a ZnCa3(010) slab in Cmcm, #63 was studied in r2SCAN meta-GGA, where its work function equals 2.86 eV. Within HSE06 hybrid DFT, HoNa2RbBr6 in C2, #5 (remark: 4f levels left out) is found to have a computed band gap of 5.87 eV. Within HSE06 hybrid DFT, BaAu2SiS4 in I222 is found to have a computed least direct gap of 2.11 eV. Ru3SnC in Pm-3m was studied in r2SCAN meta-GGA, where its net magnetic moment equals 0.00 μB/atom.